DFT results

r²SCAN gives a Na-on-Mo substitution in Mo₃Si (Pm3̄n) a Bader charge of Na of 0.73 e, a magnetic moment of Na of 0 μB, a relaxation volume of 2.4 Å³, a shortest Na-Mo distance of 2.46 Å and a shortest Na-Si distance of 2.73 Å.

r²SCAN predicts that interstitial Na at the (4,2) single Shockley stacking fault on the (0001) plane of SiC (P6₃mc) (6H polytype, Zhdanov stacking sequence running towards the silicon face, in the +1 charge state) has a Bader charge of Na (on the lowest site near the fault's middle) of 0.75 e and a distance from Na to its nearest atom (on the lowest site near the fault's middle) of 2.087 Å.

r²SCAN predicts that vacancy-mediated migration of Na in IrO₂ (P4₂/mnm) (substituting for Ir, as a complex with a vacant Ir site) (remark: a structure wasn't relaxed in its final electronic state) has a Bader charge of Na (in the lowest state) of 0.86 e, a magnetic moment of Na (in the lowest state) of 0 μB, a relaxation volume (in the lowest state) of -0.5 Å³ and a shortest Na-O distance (in the lowest state) of 2.08 Å.

r²SCAN gives an extra Na atom in amorphous Ir45Ta55 (relaxed from the largest voids, mean over sites) (remark: a learned potential made the glass) a Bader charge of Na (at rest) of 0.72 e, a Bader volume of Na (at rest) of 6.6 Å³, a magnetic moment of Na (at rest) of 0 μB and a distance from Na to its nearest atom (at rest) of 2.59 Å.

r²SCAN predicts that Na on Mg's site next to Ti on Mg's site in MgO (Fm-3m) (charge +1, atom: Na with 6 O at 2.18 to 2.24 Å, part of the defect) has a Bader charge of Na (ground state) of 0.82 e.